Simulation summary

With r²SCAN+rVV10, we obtain for AgInAl2As2S2 (P-4m2) a ρ of 4.41 g/cm³, a formation energy with respect to competing phases of 91 meV atom⁻¹ and an atomization energy per atom of 3.82 eV per atom.
With DFT-r2SCAN, we obtain for a (105) slab of PaV$_{2}$Si$_{2}$C (I4/mmm) a work function Φ of 3.90 eV.
With derived from HSE06+D3, and from a hydrogen-like model (on r²SCAN's band mass), and from the study of a defect (r²SCAN, against HSE06's band edges), we obtain for F on O's site in CaTaO2N (P212121) a defect formation energy of the ionised donor at the conduction band edge of 1.45 eV.
With DFT-r2SCAN, we obtain for Ni9Pt2Sb (P-3m1) a largest atomic magnetic moment of 0.70 Bohr magnetons, a μ_0M_s of 0.49 T, a Fermi-level spin polarization magnitude of 64 % and a ferromagnetic stabilization energy relative to the lowest competing magnetic order of 34 meV per magnetic atom.